Relaxed structures from a DFT study of these cases:
- a Si vacancy with added 3 H near the interface of SiO2 on the polar faces of 4H-SiC
- a Si vacancy near the interface of SiO2 on the polar faces of 4H-SiC

They can include metastable forms and reference structures, such as a clean host or a free molecule. Learned potentials proposed many of the starting structures, and made any amorphous part.

A periodic cell (C91H11O63Si119, charge +1), relaxed in HSE06:
284
Lattice="11.0972 0 0 -0.4268 11.089 0 -0.8096 0.6209 25.9901" pbc="T T T"
C 4.06 4.634 0.512
C 3.17 7.624 0.642
C 7.963 1.046 0.74
C 4.934 1.633 0.655
C 0.969 5.299 0.731
C 6.156 6.862 0.713
C 8.273 9.03 0.711
C 10.85 0.112 0.778
C 1.886 2.38 0.769
C 10.013 3.05 0.801
C 7.031 3.889 0.788
C 9.183 6.066 0.815
C 0.182 8.288 0.815
C 5.305 9.816 0.79
C 2.318 10.559 0.769
Si 3.627 2.896 1.237
Si 2.751 5.85 1.176
Si 5.735 5.128 1.299
Si 4.877 8.085 1.339
Si 7.034 10.326 1.276
Si 1.459 0.66 1.387
Si 6.596 2.174 1.357
Si 0.606 3.577 1.391
Si 8.736 4.318 1.397
Si -0.227 6.583 1.442
Si 7.853 7.32 1.354
Si 1.895 8.818 1.35
Si 9.981 9.498 1.383
Si 4.034 11.042 1.366
Si 9.633 1.363 1.506
C 2.748 5.839 3.129
C 6.591 2.148 3.244
C 3.618 2.895 3.167
C 5.725 5.109 3.2
C 7.873 7.317 3.239
C 4.875 8.07 3.223
C 1.902 8.803 3.238
C 7.031 10.31 3.197
C 4.033 11.033 3.246
C 1.466 0.665 3.267
C 9.599 1.385 3.341
C 0.617 3.605 3.27
C 8.733 4.354 3.27
C -0.224 6.568 3.296
C 9.997 9.518 3.265
Si 5.306 3.384 3.841
Si 2.339 4.122 3.82
Si 4.445 6.338 3.821
Si 1.495 7.069 3.849
Si 6.589 8.569 3.833
Si 6.168 0.425 3.86
Si 3.182 1.176 3.855
Si 0.208 1.892 3.921
Si 8.295 2.629 3.89
Si 10.443 4.84 3.891
Si 7.434 5.592 3.852
Si 9.579 7.801 3.886
Si 3.604 9.305 3.864
Si 0.615 10.023 3.879
Si 8.722 10.747 3.899
C 5.307 3.376 5.743
C 2.338 4.119 5.733
C 7.437 5.591 5.747
C 4.448 6.339 5.726
C 1.49 7.069 5.746
C 6.585 8.562 5.735
C 6.165 0.412 5.755
C 3.179 1.168 5.76
C 0.197 1.892 5.797
C 8.292 2.627 5.773
C 10.439 4.844 5.772
C 9.58 7.803 5.771
C 3.602 9.3 5.76
C 0.616 10.025 5.776
C 8.719 10.75 5.782
Si 1.477 0.663 6.398
Si 9.575 1.391 6.379
Si 6.579 2.133 6.37
Si 3.607 2.887 6.38
Si 0.635 3.623 6.374
Si 8.723 4.356 6.362
Si 5.722 5.106 6.35
Si 2.758 5.838 6.372
Si -0.219 6.575 6.359
Si 7.858 7.325 6.351
Si 4.878 8.063 6.361
Si 1.902 8.795 6.381
Si 10.005 9.527 6.393
Si 7.009 10.274 6.389
Si 4.031 11.022 6.384
C 8.725 4.351 8.249
C 5.718 5.107 8.238
C -0.215 6.578 8.241
C 7.854 7.33 8.234
C 1.473 0.664 8.293
C 9.572 1.387 8.257
C 6.573 2.122 8.256
C 3.607 2.88 8.283
C 0.638 3.621 8.259
C 2.752 5.834 8.272
C 4.877 8.06 8.261
C 1.898 8.794 8.274
C 10.004 9.531 8.283
C 7.007 10.277 8.285
C 4.028 11.017 8.284
Si 10.034 3.1 8.841
Si 6.982 3.853 8.822
Si 9.159 6.111 8.795
Si 7.868 0.917 8.904
Si 4.875 1.646 8.932
Si 1.904 2.394 8.918
Si 4.025 4.602 8.906
Si 1.048 5.339 8.898
Si 6.152 6.826 8.869
Si 3.175 7.559 8.899
Si 0.192 8.297 8.891
Si 8.289 9.045 8.892
Si 5.3 9.781 8.913
Si 2.326 10.517 8.909
Si -0.67 11.261 8.902
C 10.045 3.084 10.717
C 6.976 3.846 10.679
C 9.171 6.105 10.654
C 7.873 0.923 10.813
C 1.9 2.401 10.827
C 4.03 4.601 10.818
C 1.047 5.33 10.811
C 6.15 6.822 10.775
C 3.171 7.556 10.799
C 0.183 8.287 10.788
C 8.284 9.04 10.801
C 5.301 9.778 10.82
C 2.321 10.517 10.801
C -0.676 11.263 10.8
C 4.872 1.645 10.864
Si 8.717 4.352 11.066
Si 7.865 7.292 11.316
Si 1.467 0.666 11.403
Si 9.58 1.411 11.449
Si 6.597 2.158 11.437
Si 5.76 5.084 11.371
Si 2.756 5.834 11.439
Si -0.251 6.551 11.379
Si 4.87 8.053 11.434
Si 1.888 8.792 11.408
Si 10.005 9.531 11.391
Si 7.007 10.287 11.427
Si 3.593 2.892 11.495
Si 0.602 3.611 11.452
Si 4.016 10.991 11.477
C 8.777 4.305 12.799
C 8.162 6.972 13.16
C 1.471 0.667 13.261
C 5.803 5.07 13.254
C 2.764 5.83 13.348
C -0.278 6.498 13.286
C 4.787 8.001 13.327
C 1.855 8.79 13.286
C 10.004 9.549 13.269
C 7.042 10.401 13.297
C 9.595 1.442 13.435
C 6.613 2.189 13.368
C 0.565 3.61 13.409
C 4.016 10.973 13.403
C 3.573 2.911 13.463
H 6.845 9.418 13.726
Si 10.209 4.767 13.848
Si 7.598 5.336 13.838
H 5.756 8.256 13.757
Si 8.353 2.835 13.874
Si 4.522 6.277 13.907
Si 1.435 7.067 13.896
Si 9.655 7.821 13.88
Si 0.612 10.044 13.885
Si 8.728 10.774 13.945
Si 6.155 0.457 13.971
Si 3.155 1.133 13.965
Si 0.231 1.863 13.997
Si 5.333 3.403 13.953
Si 2.236 4.183 14.047
Si 3.528 9.212 14.024
C 8.717 4.351 15.123
H 1.254 7.13 15.342
O 4.828 6.172 15.531
O 9.572 7.911 15.492
O 0.651 10.208 15.527
O 6.068 0.486 15.583
O 2.945 1.009 15.591
O 5.527 3.637 15.575
O 3.324 8.942 15.642
O 8.694 10.448 15.56
O 0.43 1.651 15.653
O 1.977 4.498 15.656
O 7.059 8.465 15.911
Si 1.524 0.532 16.229
H 8.679 4.393 16.207
Si 8.579 8.975 16.232
H 6.67 7.718 16.371
Si 5.181 4.912 16.509
Si 6.224 0.81 17.145
H 10.414 1.817 17.101
Si 2.399 5.147 17.093
O 2.487 6.761 17.077
Si 3.106 8.264 17.115
O 7.46 1.831 17.321
O 3.875 4.562 17.377
O 6.264 5.313 17.631
O 4.887 1.525 17.725
O 4.587 8.236 17.763
O 8.992 8.974 17.77
O 1.217 11.477 17.824
O 10.021 1.574 17.947
O 6.079 10.483 17.879
O 2.109 9.099 18.072
O 1.511 4.614 18.328
Si 8.616 2.191 18.396
O 8.725 3.815 18.513
Si 5.615 9.129 18.632
O 8.981 6.508 18.73
Si 8.474 8.029 18.978
O 6.857 8.149 18.96
Si 1.492 10.314 18.953
Si 4.551 2.249 19.14
Si 5.879 5.072 19.24
O 2.99 2.631 19.279
O 5.477 3.524 19.407
Si 8.707 5.102 19.5
Si 1.885 3.737 19.658
H 4.831 5.984 19.689
O 0.095 10.007 19.689
O 8.187 1.487 19.785
O 4.895 9.568 19.99
O 7.22 5.273 20.116
O 0.527 3.038 20.187
O 2.539 10.668 20.153
O 4.978 1.179 20.259
O 9.062 8.602 20.346
O 9.782 4.873 20.669
Si 4.085 10.784 20.665
O 2.441 4.687 20.873
Si -0.978 9.71 20.863
Si 8.688 1.186 21.288
Si -0.506 3.62 21.305
O 9.273 11.009 21.316
O 9.55 2.483 21.743
O 1.057 6.718 21.771
O -0.213 9.043 22.121
O 7.364 0.951 22.209
Si 1.665 5.269 22.18
O 4.538 10.704 22.213
O 0.43 4.234 22.493
Si 0.203 7.644 22.787
Si 5.64 11.544 23.071
O 9.977 6.798 23.228
O 2.549 5.516 23.509
O 5.234 1.581 23.843
O 8.835 4.462 24.125
O 1.151 7.907 24.075
O 4.11 3.702 24.238
O 9.757 2.032 24.337
O 5.084 5.993 24.329
O 3.938 8.185 24.289
O 6.677 8.251 24.302
O 2.38 10.113 24.348
O 6.174 10.659 24.298
O 2.634 1.578 24.378
O 8.716 10.376 24.357
O 0.001 11.255 24.351
Si 9.592 5.878 24.492
Si 3.685 5.179 24.616
Si 4.082 2.206 24.759
Si 5.321 7.516 24.836
Si 2.445 8.562 24.785
Si 7.317 9.677 24.846
Si 1.501 11.321 24.916
Si 9.634 11.63 24.905
Si 8.798 3.123 25.067
O -0.099 5.663 25.312
O 7.448 2.144 25.357
O 8.553 6.762 25.374
H 0.994 3.008 25.665
H 6.253 4.497 25.684
H -0.647 8.864 25.711
H 4.466 10.446 25.687

A periodic cell (C91H11O63Si119, net moment 1 μB), relaxed in HSE06:
284
Lattice="11.0972 0 0 -0.4268 11.089 0 -0.8096 0.6209 25.9901" pbc="T T T"
C 4.059 4.631 0.51
C 3.17 7.621 0.641
C 7.963 1.043 0.737
C 4.934 1.63 0.652
C 0.969 5.296 0.729
C 6.156 6.859 0.711
C 8.272 9.027 0.707
C 10.85 0.109 0.774
C 1.886 2.376 0.766
C 10.013 3.048 0.798
C 7.031 3.885 0.785
C 9.183 6.063 0.811
C 0.182 8.285 0.811
C 5.305 9.812 0.786
C 2.318 10.556 0.766
Si 3.627 2.893 1.237
Si 2.751 5.847 1.177
Si 5.735 5.125 1.3
Si 4.877 8.082 1.341
Si 7.033 10.323 1.277
Si 1.459 0.657 1.387
Si 6.596 2.171 1.357
Si 0.606 3.574 1.392
Si 8.736 4.315 1.397
Si -0.227 6.579 1.442
Si 7.853 7.317 1.355
Si 1.894 8.814 1.351
Si 9.98 9.495 1.383
Si 4.034 11.039 1.366
Si 9.632 1.36 1.505
C 2.747 5.836 3.126
C 6.591 2.144 3.24
C 3.618 2.891 3.162
C 5.724 5.105 3.197
C 7.873 7.313 3.235
C 4.875 8.066 3.22
C 1.901 8.799 3.236
C 7.031 10.306 3.193
C 4.032 11.03 3.243
C 1.466 0.661 3.263
C 9.599 1.381 3.337
C 0.616 3.602 3.266
C 8.732 4.35 3.266
C -0.225 6.565 3.292
C 9.996 9.514 3.261
Si 5.306 3.38 3.842
Si 2.338 4.118 3.82
Si 4.444 6.334 3.822
Si 6.589 8.565 3.836
Si 6.167 0.422 3.862
Si 3.181 1.172 3.856
Si 0.208 1.888 3.922
Si 8.295 2.626 3.891
Si 10.442 4.837 3.892
Si 7.434 5.588 3.854
Si 1.494 7.065 3.851
Si 9.578 7.797 3.889
Si 3.603 9.301 3.865
Si 0.614 10.019 3.881
Si 8.722 10.743 3.9
C 5.307 3.372 5.739
C 2.338 4.115 5.727
C 7.437 5.587 5.743
C 4.447 6.335 5.723
C 1.488 7.064 5.743
C 6.585 8.557 5.733
C 6.164 0.408 5.751
C 3.178 1.164 5.756
C 0.196 1.888 5.793
C 8.291 2.623 5.768
C 10.438 4.84 5.768
C 9.579 7.798 5.768
C 3.6 9.296 5.756
C 0.613 10.022 5.772
C 8.718 10.745 5.777
Si 1.475 0.659 6.4
Si 9.573 1.385 6.381
Si 6.579 2.129 6.372
Si 3.607 2.884 6.382
Si 0.636 3.619 6.376
Si 8.723 4.352 6.368
Si 5.723 5.103 6.354
Si 2.756 5.833 6.374
Si -0.221 6.569 6.367
Si 7.859 7.319 6.359
Si 4.878 8.059 6.364
Si 1.899 8.791 6.382
Si 10.003 9.522 6.398
Si 7.009 10.268 6.393
Si 4.03 11.018 6.385
C 9.571 1.379 8.25
C 8.726 4.346 8.243
C 5.718 5.103 8.234
C -0.219 6.572 8.241
C 7.855 7.323 8.232
C 1.47 0.66 8.289
C 6.573 2.118 8.252
C 3.606 2.876 8.278
C 0.639 3.618 8.251
C 2.75 5.829 8.266
C 4.876 8.056 8.257
C 1.893 8.791 8.268
C 10 9.525 8.281
C 7.006 10.271 8.282
C 4.025 11.014 8.278
Si 10.036 3.092 8.841
Si 6.985 3.85 8.825
Si 9.157 6.104 8.819
Si 7.867 0.911 8.908
Si 4.874 1.644 8.933
Si 1.903 2.391 8.919
Si 4.026 4.599 8.908
Si 1.045 5.335 8.904
Si 6.157 6.822 8.878
Si 3.17 7.555 8.894
Si 0.186 8.291 8.898
Si 8.285 9.035 8.905
Si 5.299 9.778 8.91
Si 2.323 10.513 8.91
Si -0.673 11.254 8.906
C 10.051 3.074 10.698
C 6.976 3.842 10.673
C 9.156 6.104 10.665
C 7.87 0.918 10.811
C 1.9 2.396 10.823
C 4.029 4.599 10.813
C 1.043 5.327 10.812
C 6.154 6.822 10.771
C 3.16 7.553 10.785
C 0.176 8.283 10.787
C 8.275 9.031 10.803
C 5.295 9.78 10.809
C 2.316 10.513 10.798
C -0.68 11.256 10.797
C 4.871 1.643 10.859
Si 8.73 4.335 11.08
Si 1.46 0.662 11.403
Si 6.597 2.16 11.437
Si 0.597 3.606 11.45
Si 5.762 5.085 11.373
Si 2.755 5.833 11.441
Si -0.266 6.546 11.395
Si 7.872 7.276 11.384
Si 4.873 8.052 11.41
Si 1.879 8.789 11.41
Si 9.994 9.526 11.399
Si 7.001 10.281 11.43
Si 9.578 1.408 11.451
Si 3.591 2.892 11.492
Si 4.011 10.991 11.473
C 8.754 4.282 12.801
C 1.46 0.663 13.26
C 5.818 5.072 13.251
C 2.776 5.839 13.347
C -0.284 6.508 13.296
C 7.959 7.144 13.268
C 4.674 7.995 13.267
C 1.842 8.792 13.287
C 9.986 9.533 13.271
C 6.999 10.393 13.301
C 9.579 1.42 13.433
C 6.607 2.196 13.361
C 0.562 3.606 13.404
C 4.005 10.985 13.398
C 3.572 2.913 13.455
H 7.153 7.738 13.699
H 6.698 9.425 13.709
Si 10.194 4.762 13.835
Si 7.652 5.362 13.773
Si 8.359 2.842 13.863
Si 5.338 3.416 13.94
Si 4.56 6.281 13.903
Si 1.418 7.056 13.888
Si 9.593 7.784 13.859
Si 0.586 10.035 13.881
Si 8.706 10.749 13.941
Si 6.144 0.476 13.96
Si 3.143 1.14 13.955
Si 0.214 1.858 13.987
Si 2.238 4.184 14.035
Si 3.518 9.233 14.023
C 8.722 4.355 15.12
H 1.271 7.129 15.337
O 4.851 6.188 15.533
O 9.562 7.909 15.49
O 0.644 10.206 15.527
O 6.056 0.506 15.577
O 2.937 1.014 15.585
O 0.418 1.649 15.649
O 5.51 3.634 15.571
O 3.331 8.963 15.645
O 8.685 10.451 15.565
O 1.997 4.494 15.652
O 7.047 8.505 16.027
Si 1.515 0.532 16.216
H 8.702 4.397 16.205
Si 8.595 8.977 16.238
H 6.746 7.648 16.335
Si 5.195 4.917 16.497
Si 6.217 0.832 17.133
H 10.398 1.8 17.072
Si 2.414 5.155 17.08
O 2.498 6.769 17.076
Si 3.113 8.272 17.108
O 7.45 1.853 17.325
O 3.892 4.582 17.383
O 6.28 5.307 17.627
O 4.881 1.55 17.72
O 4.587 8.245 17.772
O 9.04 8.988 17.778
O 1.216 11.481 17.816
O 10.019 1.586 17.933
O 6.068 10.514 17.885
O 2.11 9.099 18.071
O 1.523 4.626 18.32
Si 8.617 2.2 18.387
O 8.731 3.821 18.53
Si 5.63 9.142 18.614
O 8.987 6.519 18.735
Si 1.499 10.322 18.942
Si 8.493 8.048 18.971
O 6.878 8.177 18.966
Si 4.552 2.264 19.137
Si 5.88 5.084 19.23
O 2.989 2.637 19.287
O 5.469 3.541 19.423
Si 8.705 5.115 19.502
Si 1.888 3.75 19.648
H 4.839 6.006 19.673
O 0.111 10.021 19.7
O 8.197 1.488 19.78
O 4.915 9.576 19.984
O 7.217 5.286 20.116
O 2.553 10.677 20.139
O 0.525 3.058 20.178
O 4.987 1.19 20.253
O 9.079 8.605 20.351
Si 4.099 10.79 20.648
O 9.776 4.889 20.68
O 2.441 4.695 20.87
Si -0.968 9.717 20.864
Si 8.695 1.192 21.282
Si -0.508 3.632 21.299
O 9.281 11.015 21.321
O 9.555 2.49 21.74
O 1.058 6.723 21.772
O -0.208 9.051 22.129
O 7.371 0.959 22.206
Si 1.666 5.273 22.177
O 4.542 10.713 22.202
O 0.431 4.239 22.491
Si 0.203 7.647 22.788
Si 5.644 11.548 23.062
O 9.977 6.8 23.227
O 2.55 5.517 23.508
O 5.239 1.582 23.841
O 8.837 4.459 24.122
O 1.15 7.904 24.078
O 4.105 3.699 24.234
O 9.758 2.03 24.335
O 5.084 5.991 24.327
O 3.937 8.181 24.287
O 6.675 8.25 24.299
O 2.379 10.108 24.346
O 6.176 10.658 24.288
O 0.002 11.253 24.349
O 2.638 1.572 24.375
O 8.716 10.374 24.355
Si 9.593 5.876 24.489
Si 3.684 5.177 24.616
Si 4.084 2.203 24.758
Si 5.32 7.513 24.836
Si 2.445 8.559 24.786
Si 7.316 9.676 24.844
Si 1.502 11.318 24.915
Si 9.634 11.627 24.904
Si 8.799 3.12 25.065
O -0.099 5.661 25.309
O 7.449 2.142 25.353
O 8.551 6.757 25.37
H 0.994 3.005 25.662
H 6.252 4.494 25.681
H -0.647 8.861 25.707
H 4.466 10.443 25.684

A periodic cell (C91H11O63Si119, charge -1), relaxed in HSE06:
284
Lattice="11.0972 0 0 -0.4268 11.089 0 -0.8096 0.6209 25.9901" pbc="T T T"
C 4.06 4.631 0.511
C 3.17 7.622 0.643
C 7.964 1.045 0.739
C 4.936 1.63 0.653
C 0.969 5.296 0.731
C 6.156 6.859 0.713
C 8.272 9.029 0.708
C 10.851 0.11 0.776
C 1.887 2.377 0.767
C 10.014 3.049 0.8
C 7.031 3.887 0.787
C 9.183 6.064 0.813
C 0.182 8.286 0.812
C 5.306 9.813 0.787
C 2.318 10.557 0.768
Si 3.627 2.893 1.242
Si 2.751 5.848 1.183
Si 5.735 5.125 1.305
Si 4.877 8.083 1.345
Si 7.034 10.324 1.282
Si 1.459 0.658 1.392
Si 6.597 2.172 1.362
Si 0.607 3.575 1.397
Si 8.736 4.316 1.401
Si -0.227 6.58 1.446
Si 7.853 7.319 1.359
Si 1.894 8.815 1.356
Si 9.98 9.496 1.387
Si 4.035 11.039 1.37
Si 9.632 1.362 1.509
C 2.747 5.837 3.127
C 6.591 2.145 3.241
C 3.618 2.892 3.163
C 5.724 5.106 3.198
C 7.873 7.314 3.236
C 4.875 8.068 3.222
C 1.901 8.8 3.237
C 7.031 10.308 3.195
C 4.032 11.031 3.244
C 1.466 0.662 3.265
C 9.599 1.382 3.338
C 0.616 3.602 3.267
C 8.733 4.351 3.268
C -0.225 6.566 3.293
C 9.995 9.515 3.263
Si 5.306 3.381 3.849
Si 2.339 4.119 3.826
Si 4.445 6.336 3.829
Si 6.589 8.566 3.843
Si 6.168 0.422 3.868
Si 3.182 1.172 3.863
Si 0.208 1.889 3.928
Si 8.295 2.627 3.897
Si 10.442 4.838 3.898
Si 7.434 5.589 3.86
Si 1.494 7.066 3.857
Si 9.578 7.798 3.895
Si 3.603 9.302 3.872
Si 0.614 10.02 3.887
Si 8.722 10.744 3.906
C 5.307 3.373 5.741
C 2.339 4.116 5.728
C 7.437 5.588 5.744
C 4.447 6.336 5.724
C 1.489 7.066 5.744
C 6.584 8.558 5.734
C 6.164 0.408 5.753
C 3.178 1.165 5.758
C 0.196 1.889 5.794
C 8.292 2.623 5.769
C 10.439 4.841 5.769
C 9.579 7.799 5.77
C 3.601 9.297 5.757
C 0.613 10.023 5.773
C 8.717 10.746 5.779
Si 1.475 0.66 6.409
Si 9.574 1.386 6.389
Si 6.579 2.13 6.38
Si 3.607 2.885 6.39
Si 0.636 3.621 6.383
Si 8.723 4.353 6.375
Si 5.722 5.104 6.363
Si 2.757 5.834 6.383
Si -0.22 6.571 6.375
Si 7.858 7.32 6.368
Si 4.878 8.059 6.375
Si 1.899 8.792 6.392
Si 10.003 9.523 6.406
Si 7.009 10.269 6.402
Si 4.03 11.018 6.395
C 8.726 4.347 8.243
C 5.718 5.106 8.235
C -0.218 6.573 8.242
C 7.854 7.324 8.235
C 1.47 0.661 8.29
C 9.571 1.38 8.252
C 6.573 2.119 8.252
C 3.606 2.878 8.279
C 0.64 3.619 8.253
C 2.75 5.83 8.267
C 4.875 8.056 8.257
C 1.894 8.791 8.269
C 10 9.525 8.283
C 7.005 10.271 8.284
C 4.025 11.014 8.28
Si 10.036 3.093 8.847
Si 6.984 3.852 8.832
Si 9.157 6.106 8.825
Si 7.866 0.911 8.915
Si 4.874 1.644 8.94
Si 1.903 2.391 8.927
Si 4.025 4.602 8.918
Si 1.047 5.337 8.914
Si 6.152 6.827 8.896
Si 3.172 7.556 8.913
Si 0.189 8.292 8.907
Si 8.284 9.036 8.915
Si 5.297 9.775 8.929
Si 2.324 10.512 8.919
Si -0.673 11.254 8.914
C 10.052 3.074 10.7
C 6.976 3.844 10.673
C 9.158 6.104 10.665
C 7.871 0.92 10.811
C 1.9 2.396 10.825
C 4.029 4.601 10.815
C 1.045 5.328 10.815
C 6.152 6.825 10.776
C 3.168 7.556 10.783
C 0.177 8.284 10.79
C 8.276 9.032 10.807
C 5.294 9.779 10.813
C 2.317 10.513 10.8
C -0.679 11.256 10.8
C 4.871 1.645 10.856
Si 8.729 4.337 11.082
Si 1.463 0.659 11.409
Si 6.597 2.163 11.44
Si 5.763 5.095 11.382
Si -0.265 6.547 11.401
Si 7.867 7.274 11.392
Si 1.888 8.781 11.421
Si 9.994 9.524 11.408
Si 6.996 10.281 11.44
Si 9.577 1.408 11.456
Si 3.594 2.894 11.497
Si 0.599 3.609 11.457
Si 2.76 5.844 11.457
Si 4.875 8.053 11.503
Si 4.016 10.988 11.479
C 8.755 4.282 12.8
C 1.461 0.66 13.264
C 5.813 5.082 13.252
C -0.284 6.51 13.299
C 7.965 7.146 13.269
C 4.805 8.034 13.311
C 1.847 8.792 13.291
C 9.988 9.534 13.277
C 7.008 10.402 13.305
C 9.581 1.422 13.434
C 6.604 2.2 13.36
C 0.561 3.603 13.408
C 2.776 5.831 13.357
C 4.007 10.981 13.39
C 3.571 2.91 13.454
H 7.118 7.726 13.647
H 6.65 9.431 13.672
Si 10.194 4.764 13.833
Si 7.646 5.367 13.764
Si 6.142 0.472 13.949
Si 3.152 1.129 13.95
Si 8.356 2.843 13.861
Si 5.334 3.429 13.933
Si 4.573 6.362 13.881
Si 1.427 7.057 13.884
Si 9.588 7.784 13.858
Si 0.598 10.023 13.881
Si 8.705 10.749 13.942
Si 0.215 1.856 13.987
Si 2.242 4.189 14.03
Si 3.581 9.17 13.984
C 8.72 4.357 15.116
H 1.263 7.124 15.334
O 4.849 6.19 15.531
O 9.544 7.906 15.493
O 0.645 10.202 15.53
O 6.057 0.515 15.572
O 2.941 1.016 15.584
O 5.505 3.629 15.569
O 3.327 8.95 15.629
O 8.704 10.467 15.574
O 0.416 1.644 15.653
O 1.999 4.48 15.658
O 7.037 8.56 16.076
Si 1.521 0.528 16.206
H 8.698 4.399 16.201
H 6.727 7.658 16.151
Si 8.596 8.99 16.238
Si 5.193 4.923 16.48
Si 6.214 0.839 17.123
H 10.398 1.774 17.058
Si 2.422 5.154 17.073
O 2.499 6.765 17.085
Si 3.121 8.269 17.082
O 7.448 1.861 17.327
O 3.9 4.583 17.389
O 6.285 5.291 17.62
O 4.882 1.558 17.72
O 4.587 8.245 17.771
O 9.057 8.999 17.779
O 1.221 11.481 17.813
O 10.021 1.588 17.928
O 6.067 10.529 17.89
O 2.119 9.095 18.063
O 1.53 4.626 18.32
Si 8.62 2.202 18.379
O 8.74 3.821 18.534
Si 5.637 9.141 18.596
O 8.992 6.522 18.734
Si 1.511 10.317 18.926
Si 8.499 8.054 18.96
O 6.887 8.188 18.976
Si 4.555 2.267 19.137
Si 5.878 5.085 19.214
O 2.99 2.633 19.299
O 5.465 3.545 19.44
Si 8.702 5.119 19.497
Si 1.891 3.751 19.643
H 4.842 6.012 19.661
O 0.125 10.021 19.701
O 8.205 1.493 19.777
O 4.928 9.575 19.977
O 7.214 5.289 20.108
O 2.562 10.674 20.131
O 0.525 3.064 20.179
O 4.993 1.191 20.252
O 9.092 8.6 20.347
Si 4.108 10.786 20.633
O 9.768 4.892 20.684
O 2.441 4.694 20.874
Si -0.959 9.716 20.854
Si 8.701 1.191 21.275
Si -0.51 3.636 21.295
O 9.286 11.013 21.316
O 9.56 2.488 21.743
O 1.06 6.724 21.775
O -0.206 9.053 22.129
O 7.377 0.958 22.205
Si 1.665 5.271 22.176
O 4.547 10.71 22.194
O 0.427 4.242 22.491
Si 0.204 7.65 22.787
Si 5.646 11.546 23.053
O 9.978 6.804 23.23
O 2.547 5.513 23.511
O 5.238 1.58 23.837
O 8.838 4.461 24.124
O 1.151 7.905 24.079
O 4.111 3.7 24.237
O 9.758 2.031 24.338
O 5.081 5.993 24.327
O 3.936 8.183 24.289
O 6.673 8.252 24.302
O 2.378 10.11 24.349
O 6.177 10.659 24.283
O 2.64 1.573 24.376
O 8.716 10.376 24.357
O 0.003 11.257 24.351
Si 9.594 5.878 24.491
Si 3.683 5.176 24.619
Si 4.088 2.202 24.759
Si 5.319 7.514 24.84
Si 2.444 8.56 24.79
Si 7.315 9.679 24.846
Si 1.503 11.32 24.919
Si 9.634 11.629 24.908
Si 8.799 3.122 25.069
O -0.099 5.664 25.31
O 7.449 2.144 25.354
O 8.55 6.758 25.371
H 0.993 3.006 25.664
H 6.253 4.495 25.683
H -0.647 8.862 25.709
H 4.468 10.444 25.685
